Calculated properties

Ti at the Σ5 (210)[001] symmetric tilt grain boundary in fcc Al, substituting for Al 1.3 Å from the boundary plane, one solute atom per 0.89 nm²
functional: r²SCAN
remark: this method missed its lab check; may depend on the cell's size
segregation energy from a substitutional site in bulk Al (negative if bound): 0.54 eV